Relaxed structures from a DFT study of interstitial Na at the perfect screw dislocation in ZnTe (F-43m)

They can include metastable forms and reference structures, such as a clean host or a free molecule. Learned potentials proposed many of the starting structures, and made any amorphous part.

The defect in the dipole's cell (NaTe288Zn288, charge +1), relaxed in r2SCAN:
577
Lattice="22.9788 -21.1906 2.1604 22.2197 21.1906 -2.162 0 0 17.2967" pbc="T T T"
Zn 32.446 11.058 -1.037
Te 14.893 10.081 -0.854
Te 29.926 10.231 -0.807
Zn 14.909 7.431 -0.742
Zn 17.391 10.964 -0.681
Te 17.387 13.612 -0.672
Zn 27.392 14.599 -0.669
Te 19.928 6.579 -0.555
Te 27.427 6.689 -0.592
Te 22.41 10.143 -0.595
Zn 24.898 11.054 -0.628
Te 24.897 13.701 -0.577
Zn 19.876 14.515 -0.561
Zn 22.411 7.496 -0.525
Zn 19.95 3.932 -0.367
Te 19.854 17.162 -0.415
Zn 22.334 18.081 -0.379
Te 24.96 3.111 -0.313
Te 22.243 20.724 -0.096
Zn 25.037 0.477 0.025
Te 22.595 -0.468 0.055
Te 30.009 -0.409 0.136
Zn 17.648 0.376 0.064
Te 15.206 -0.556 0.156
Zn 22.701 -3.11 0.345
Te 6.113 3.154 0.337
Te 27.744 -3.938 0.463
Zn 38.793 3.889 0.459
Zn 15.229 -3.171 0.56
Zn 30.251 -3.086 0.575
Zn 8.562 4.099 0.641
Te 36.301 2.955 0.677
Te 8.599 6.721 0.769
Te 32.825 -7.494 0.882
Zn 12.745 -6.665 0.958
Te 12.74 -4.037 0.967
Zn 33.728 7.513 0.966
Te 11.117 10.142 1.038
Zn 11.13 7.491 1.139
Te 33.715 10.154 1.081
Te 10.223 -7.487 1.243
Zn 35.344 -6.677 1.183
Te 35.337 -4.039 1.191
Te 31.189 6.753 1.328
Zn 13.634 10.973 1.274
Te 13.688 2.944 1.419
Zn 31.108 4.15 1.372
Zn 28.661 11.096 1.386
Zn 7.662 -3.083 1.542
Te 16.163 6.531 1.459
Te 18.652 10.092 1.496
Te 26.167 10.196 1.525
Te 28.668 13.74 1.464
Zn 16.125 14.485 1.479
Zn 37.829 -3.198 1.592
Zn 16.172 3.869 1.646
Te 23.681 6.633 1.649
Zn 18.654 7.44 1.583
Zn 26.16 7.554 1.576
Zn 21.141 11.001 1.564
Te 21.139 13.65 1.597
Zn 23.627 14.56 1.602
Te 5.15 -3.94 1.662
Te 21.232 3.059 1.832
Te 28.687 3.168 1.753
Zn 23.698 3.991 1.83
Te 23.601 17.208 1.757
Te 37.829 -0.552 1.961
Te 7.423 -0.415 1.965
Zn 40.286 0.382 2.075
Zn 2.482 0.471 2.071
Te 26.275 -0.434 2.226
Zn 13.816 0.314 2.216
Zn 21.354 0.425 2.194
Zn 28.681 0.551 2.195
Te 18.905 -0.512 2.251
Te 21.633 -18.13 2.44
Zn 24.106 -17.201 2.438
Zn 9.685 0.693 2.443
Te 23.97 -3.985 2.533
Zn 18.965 -3.152 2.541
Te 40.111 3.014 2.55
Zn 4.848 4.04 2.513
Te 24.072 -14.558 2.626
Zn 26.451 -3.079 2.578
Zn 19.047 -13.741 2.696
Zn 26.556 -13.643 2.695
Zn 21.526 -10.188 2.72
Te 21.515 -7.541 2.695
Zn 24.003 -6.634 2.686
Te 16.491 -4.064 2.713
Te 16.549 -14.648 2.819
Te 19.033 -11.095 2.791
Te 26.552 -10.998 2.755
Te 29.047 -7.453 2.822
Zn 16.505 -6.7 2.821
Te 31.567 -3.93 2.814
Te 9.87 3.253 2.833
Zn 29.047 -10.102 2.893
Zn 35.056 3.939 2.916
Zn 14.014 -10.201 3.014
Zn 31.562 -6.597 2.997
Te 14.005 -7.564 3.085
Te 34.238 -0.498 3.114
Te 34.988 6.582 3.072
Zn 11.5 -3.089 3.161
Zn 34.081 -3.115 3.318
Zn 32.446 11.058 3.288
Te 36.606 -7.572 3.376
Te 11.641 -0.499 3.442
Te 12.395 6.577 3.357
Zn 8.96 -6.576 3.453
Te 32.431 3.247 3.51
Zn 12.442 3.925 3.469
Zn 29.912 7.588 3.529
Te 14.892 10.081 3.467
Te 29.929 10.221 3.524
Te 8.971 -3.921 3.63
Zn 32.047 0.667 3.564
Zn 14.908 7.43 3.581
Zn 17.39 10.965 3.641
Te 17.386 13.613 3.649
Te 27.43 6.686 3.738
Te 22.409 10.143 3.73
Zn 24.897 11.055 3.697
Te 24.896 13.701 3.748
Zn 27.391 14.599 3.656
Te 39.089 -4.06 3.764
Te 19.928 6.579 3.769
Zn 22.41 7.497 3.8
Zn 19.875 14.516 3.761
Zn 41.572 -3.155 3.919
Zn 3.868 -3.074 3.865
Te 17.479 3.001 3.871
Zn 27.423 4.053 3.91
Te 19.853 17.163 3.907
Zn 22.333 18.081 3.944
Te 24.97 3.108 4.016
Zn 19.95 3.933 3.957
Te 41.51 -0.51 4.218
Te 3.733 -0.428 4.194
Zn 36.576 0.357 4.158
Zn 6.17 0.538 4.184
Te 22.243 20.724 4.225
Zn 43.971 0.425 4.257
Te 22.609 -0.466 4.388
Te 29.927 -0.449 4.406
Zn 17.648 0.376 4.388
Zn 25.057 0.474 4.369
Te 15.207 -0.556 4.48
Te 25.363 -18.085 4.578
Zn 20.372 -17.247 4.636
Te 20.229 -4.028 4.715
Zn 22.704 -3.109 4.672
Te 6.112 3.153 4.661
Te 20.321 -14.605 4.832
Zn 22.809 -13.692 4.8
Te 27.73 -3.952 4.787
Zn 38.908 3.928 4.778
Te 27.818 -14.512 4.859
Te 22.793 -11.047 4.878
Zn 25.284 -10.143 4.909
Te 25.272 -7.494 4.864
Zn 20.253 -6.672 4.855
Zn 15.23 -3.171 4.884
Zn 30.239 -3.123 4.891
Zn 15.291 -13.746 5.015
Zn 17.774 -10.219 4.969
Te 17.765 -7.577 4.972
Zn 27.765 -6.607 4.955
Te 36.373 3.028 4.979
Zn 8.561 4.098 4.965
Zn 30.305 -13.611 5.067
Te 15.27 -11.102 5.143
Te 30.311 -10.973 5.081
Te 8.598 6.72 5.093
Te 32.824 -7.497 5.209
Zn 32.83 -10.151 5.318
Zn 12.745 -6.666 5.283
Te 12.74 -4.037 5.292
Zn 33.724 7.506 5.286
Te 11.117 10.139 5.364
Te 33.715 10.147 5.405
Zn 35.347 -6.686 5.504
Te 35.343 -4.044 5.507
Zn 11.13 7.489 5.463
Te 10.223 -7.488 5.567
Zn 13.634 10.97 5.596
Na 33.939 1.399 5.682
Te 13.688 2.943 5.743
Te 31.203 6.704 5.654
Zn 28.661 11.096 5.711
Zn 31.136 4.086 5.765
Te 16.163 6.531 5.782
Te 18.65 10.092 5.819
Te 26.167 10.195 5.85
Te 28.667 13.739 5.788
Zn 16.123 14.486 5.799
Zn 37.829 -3.165 5.919
Zn 7.662 -3.084 5.866
Zn 18.653 7.441 5.906
Zn 26.159 7.553 5.903
Zn 21.14 11.002 5.887
Te 21.137 13.651 5.92
Zn 23.626 14.561 5.925
Te 5.15 -3.94 5.986
Zn 16.172 3.869 5.969
Te 23.68 6.633 5.973
Te 28.699 3.156 6.087
Te 23.6 17.209 6.08
Te 21.233 3.059 6.155
Zn 23.699 3.991 6.155
Te 37.791 -0.531 6.316
Te 7.423 -0.416 6.289
Zn 40.256 0.379 6.404
Zn 2.481 0.471 6.393
Zn 13.816 0.313 6.54
Zn 21.354 0.425 6.519
Te 18.905 -0.512 6.575
Te 26.325 -0.429 6.564
Zn 28.753 0.552 6.557
Te 21.627 -18.131 6.769
Zn 24.102 -17.203 6.764
Zn 9.685 0.692 6.767
Zn 4.847 4.039 6.837
Te 23.976 -3.981 6.859
Zn 18.965 -3.152 6.865
Zn 26.457 -3.076 6.911
Te 40.103 3.008 6.903
Te 24.069 -14.561 6.951
Zn 19.063 -13.729 7.019
Zn 26.554 -13.647 7.02
Zn 21.532 -10.182 7.045
Te 21.519 -7.536 7.02
Zn 24.007 -6.63 7.012
Te 16.491 -4.065 7.037
Te 16.561 -14.626 7.142
Te 19.039 -11.086 7.115
Te 26.548 -11.003 7.08
Te 29.038 -7.463 7.149
Zn 16.504 -6.701 7.145
Te 31.544 -3.948 7.148
Zn 29.043 -10.111 7.219
Te 9.87 3.252 7.157
Zn 14.014 -10.204 7.338
Zn 31.55 -6.612 7.326
Te 14.004 -7.566 7.409
Zn 35.098 4.026 7.356
Te 35.004 6.634 7.409
Zn 11.5 -3.09 7.486
Zn 32.445 11.053 7.613
Te 36.605 -7.576 7.701
Zn 34.082 -3.272 7.672
Te 34.254 -0.658 7.741
Te 12.394 6.577 7.681
Zn 8.96 -6.577 7.778
Te 11.641 -0.5 7.766
Zn 12.442 3.924 7.793
Zn 29.916 7.576 7.844
Te 14.891 10.08 7.792
Te 29.93 10.211 7.843
Te 32.49 3.241 7.905
Zn 14.908 7.43 7.905
Te 8.971 -3.922 7.955
Zn 17.389 10.966 7.964
Zn 24.896 11.055 8.021
Te 17.385 13.614 7.97
Zn 27.39 14.599 7.979
Te 39.091 -4.059 8.079
Te 19.926 6.58 8.092
Te 27.432 6.68 8.06
Zn 22.409 7.497 8.124
Te 22.407 10.143 8.053
Te 24.895 13.701 8.071
Zn 19.874 14.517 8.085
Zn 41.572 -3.151 8.243
Zn 3.867 -3.074 8.189
Te 17.478 3.001 8.195
Zn 27.424 4.047 8.241
Te 19.852 17.164 8.231
Te 24.969 3.106 8.339
Zn 19.95 3.933 8.28
Zn 22.332 18.082 8.268
Te 41.512 -0.509 8.536
Te 3.732 -0.428 8.517
Zn 6.169 0.538 8.507
Zn 32.27 0.689 8.486
Te 22.243 20.725 8.548
Zn 36.519 0.32 8.625
Zn 43.971 0.425 8.577
Te 22.614 -0.466 8.709
Zn 17.648 0.376 8.712
Zn 25.065 0.471 8.689
Te 15.207 -0.556 8.805
Te 29.991 -0.42 8.783
Te 25.361 -18.085 8.903
Zn 20.365 -17.251 8.971
Te 20.23 -4.026 9.04
Zn 22.705 -3.109 8.996
Te 6.111 3.152 8.986
Zn 22.807 -13.692 9.126
Te 27.742 -3.942 9.114
Zn 38.807 3.89 9.128
Te 20.319 -14.607 9.159
Te 27.817 -14.514 9.184
Te 22.793 -11.047 9.203
Zn 25.284 -10.14 9.234
Te 25.275 -7.491 9.189
Zn 20.256 -6.67 9.18
Zn 15.229 -3.171 9.208
Zn 30.252 -3.099 9.244
Zn 17.781 -10.212 9.296
Te 17.767 -7.572 9.297
Zn 27.769 -6.598 9.282
Zn 8.561 4.097 9.29
Zn 15.318 -13.73 9.354
Zn 30.303 -13.614 9.392
Te 30.308 -10.977 9.406
Te 36.319 2.946 9.353
Te 8.597 6.718 9.418
Te 15.278 -11.09 9.469
Te 32.822 -7.505 9.536
Zn 32.827 -10.156 9.644
Zn 12.745 -6.668 9.607
Te 12.74 -4.039 9.616
Zn 33.725 7.514 9.645
Te 11.117 10.137 9.689
Te 33.714 10.154 9.735
Zn 35.354 -6.723 9.85
Zn 11.129 7.487 9.788
Te 10.222 -7.492 9.891
Te 35.355 -4.096 9.871
Zn 13.636 10.956 9.929
Te 31.197 6.713 9.98
Zn 28.661 11.092 10.03
Te 13.688 2.943 10.067
Zn 31.124 4.104 10.147
Te 16.162 6.531 10.106
Te 18.649 10.093 10.142
Te 28.667 13.737 10.11
Zn 16.13 14.476 10.129
Zn 37.839 -3.186 10.244
Zn 7.662 -3.084 10.19
Zn 18.652 7.441 10.23
Zn 26.16 7.551 10.225
Te 26.167 10.193 10.171
Zn 21.139 11.003 10.211
Te 21.136 13.651 10.243
Zn 23.625 14.561 10.249
Te 5.149 -3.94 10.31
Zn 16.171 3.869 10.293
Te 23.681 6.632 10.295
Te 28.691 3.146 10.413
Te 23.6 17.21 10.404
Te 21.232 3.059 10.478
Zn 23.699 3.989 10.478
Te 7.422 -0.416 10.613
Te 37.84 -0.568 10.687
Zn 40.279 0.375 10.735
Zn 2.48 0.472 10.717
Zn 21.358 0.425 10.841
Te 18.907 -0.511 10.898
Te 26.311 -0.432 10.894
Zn 13.815 0.313 10.864
Zn 28.739 0.53 10.898
Te 21.629 -18.131 11.098
Zn 24.102 -17.202 11.09
Zn 9.684 0.692 11.091
Te 23.974 -3.983 11.184
Zn 18.965 -3.151 11.189
Zn 26.455 -3.078 11.235
Te 40.096 3.004 11.224
Zn 4.848 4.041 11.162
Te 24.07 -14.559 11.276
Zn 19.053 -13.74 11.347
Zn 26.555 -13.644 11.344
Te 21.517 -7.54 11.344
Zn 24.005 -6.632 11.336
Te 19.036 -11.094 11.441
Te 26.551 -10.998 11.405
Zn 21.528 -10.186 11.37
Te 16.491 -4.064 11.362
Te 16.555 -14.648 11.475
Zn 29.046 -10.101 11.543
Te 29.047 -7.452 11.472
Zn 16.505 -6.699 11.471
Te 31.572 -3.925 11.473
Te 9.87 3.251 11.482
Zn 31.56 -6.588 11.647
Zn 35.044 3.934 11.633
Zn 14.015 -10.202 11.668
Te 14.004 -7.564 11.734
Te 34.999 6.581 11.734
Zn 11.499 -3.09 11.809
Te 34.262 -0.52 11.777
Zn 32.444 11.059 11.941
Te 36.613 -7.594 12.041
Zn 34.101 -3.114 11.98
Te 12.395 6.575 12.006
Zn 8.959 -6.578 12.101
Te 11.64 -0.5 12.089
Zn 12.442 3.923 12.117
Te 14.895 10.075 12.123
Te 32.472 3.239 12.234
Zn 14.909 7.426 12.233
Zn 29.913 7.585 12.171
Te 29.928 10.219 12.166
Te 8.97 -3.922 12.278
Zn 17.392 10.961 12.292
Zn 24.896 11.055 12.343
Te 17.389 13.607 12.301
Zn 27.39 14.6 12.301
Te 39.098 -4.074 12.412
Te 19.926 6.58 12.416
Te 27.43 6.681 12.383
Zn 22.409 7.498 12.445
Te 22.407 10.144 12.376
Te 24.895 13.702 12.394
Zn 19.877 14.514 12.412
Zn 3.867 -3.072 12.513
Te 17.477 3.001 12.518
Zn 41.573 -3.156 12.57
Zn 19.948 3.934 12.603
Zn 27.423 4.047 12.565
Te 19.855 17.161 12.558
Zn 22.334 18.08 12.593
Zn 32.273 0.683 12.68
Te 24.967 3.107 12.664
Te 3.733 -0.427 12.841
Zn 6.17 0.539 12.831
Te 41.526 -0.513 12.868
Zn 36.438 0.321 12.945
Zn 43.98 0.425 12.906
Te 22.249 20.724 12.876
Te 22.61 -0.467 13.035
Zn 17.646 0.376 13.033
Zn 25.059 0.474 13.018
Te 15.205 -0.556 13.127
Te 30.004 -0.419 13.111
Te 25.362 -18.084 13.228
Zn 20.353 -17.253 13.295
Zn 22.704 -3.109 13.32
Te 6.113 3.154 13.309
Te 20.229 -4.028 13.364
Te 27.743 -3.942 13.437
Zn 38.792 3.884 13.445
Te 20.318 -14.608 13.485
Te 27.818 -14.512 13.508
Zn 22.806 -13.693 13.451
Te 22.793 -11.047 13.528
Te 25.276 -7.491 13.513
Zn 20.254 -6.672 13.504
Zn 15.228 -3.171 13.532
Zn 17.775 -10.219 13.62
Zn 25.284 -10.139 13.558
Te 17.766 -7.577 13.621
Zn 27.769 -6.596 13.604
Zn 30.252 -3.091 13.555
Zn 8.562 4.099 13.613
Zn 15.295 -13.745 13.677
Zn 30.304 -13.61 13.715
Te 30.31 -10.972 13.73
Te 36.303 2.956 13.674
Te 8.598 6.721 13.741
Te 15.273 -11.101 13.794
Te 32.824 -7.495 13.857
Zn 12.744 -6.665 13.932
Te 12.739 -4.037 13.94
Zn 33.725 7.506 13.948
Zn 32.829 -10.147 13.966
Te 11.118 10.142 14.011
Zn 11.13 7.491 14.111
Te 33.715 10.149 14.055
Te 10.222 -7.487 14.216
Zn 35.348 -6.687 14.16
Te 35.347 -4.055 14.169
Zn 13.634 10.973 14.25
Te 31.194 6.727 14.305
Te 13.689 2.943 14.392
Zn 31.143 4.11 14.413
Te 16.164 6.529 14.433
Zn 28.659 11.099 14.352
Te 28.666 13.743 14.433
Zn 7.662 -3.083 14.514
Zn 26.158 7.554 14.545
Te 18.652 10.091 14.47
Te 26.166 10.196 14.494
Zn 21.142 11.001 14.536
Zn 16.128 14.48 14.452
Te 5.149 -3.939 14.633
Zn 37.832 -3.182 14.564
Zn 16.173 3.867 14.619
Te 23.679 6.634 14.618
Zn 18.654 7.44 14.556
Te 21.139 13.649 14.57
Zn 23.627 14.56 14.574
Te 28.7 3.161 14.735
Te 23.601 17.209 14.73
Te 21.228 3.059 14.801
Zn 23.693 3.993 14.798
Te 7.422 -0.415 14.937
Te 37.827 -0.559 14.986
Zn 40.27 0.38 15.05
Zn 2.485 0.472 15.043
Te 18.898 -0.513 15.22
Te 26.318 -0.426 15.216
Zn 13.816 0.314 15.189
Zn 21.346 0.425 15.159
Zn 28.746 0.548 15.207
Te 21.628 -18.131 15.42
Zn 24.1 -17.201 15.413
Zn 9.685 0.693 15.415
Te 23.976 -3.982 15.507
Zn 18.963 -3.153 15.512
Te 40.094 3.008 15.542
Zn 4.85 4.041 15.485
Te 24.07 -14.558 15.6
Zn 26.457 -3.073 15.554
Zn 19.047 -13.742 15.67
Zn 26.555 -13.643 15.668
Te 26.551 -10.998 15.729
Zn 21.527 -10.186 15.694
Te 21.518 -7.539 15.668
Zn 24.006 -6.631 15.659
Te 16.489 -4.065 15.685
Te 16.551 -14.65 15.796
Te 19.035 -11.095 15.764
Te 29.047 -7.451 15.795
Zn 16.504 -6.701 15.794
Te 31.568 -3.923 15.792
Te 9.87 3.253 15.805
Zn 29.046 -10.1 15.866
Zn 35.048 3.946 15.929
Zn 14.012 -10.203 15.989
Zn 31.558 -6.585 15.969
Te 34.24 -0.512 16.041
Te 14.004 -7.565 16.058
Zn 11.5 -3.088 16.134
Te 34.996 6.59 16.052
Zn 34.093 -3.106 16.286
Te 12.395 6.578 16.329
Te 36.607 -7.573 16.356
Zn 8.959 -6.574 16.425
Te 11.641 -0.499 16.414
Zn 12.442 3.925 16.441
Te 32.466 3.262 16.539
Zn 29.907 7.6 16.485
Te 8.97 -3.919 16.602
Te 39.095 -4.068 16.733
Zn 3.868 -3.074 16.838
Te 17.479 3 16.844
Zn 41.574 -3.155 16.893
Zn 32.263 0.711 16.949
Zn 27.414 4.055 16.874
Te 41.522 -0.51 17.185
Te 3.734 -0.428 17.167
Zn 36.423 0.327 17.208
Zn 43.98 0.425 17.228
Zn 6.171 0.539 17.157
Te 25.365 -18.084 17.549
Zn 20.352 -17.252 17.615
Te 20.227 -4.029 17.687
Te 20.317 -14.608 17.807
Te 27.819 -14.511 17.831
Zn 22.805 -13.693 17.774
Te 25.277 -7.49 17.837
Zn 20.253 -6.673 17.827
Te 22.793 -11.047 17.851
Zn 17.775 -10.219 17.943
Zn 25.284 -10.139 17.881
Te 17.765 -7.577 17.944
Zn 27.771 -6.595 17.927
Zn 15.294 -13.743 17.993
Zn 30.305 -13.61 18.039
Te 15.272 -11.099 18.117
Te 30.311 -10.971 18.053
Zn 32.83 -10.148 18.289
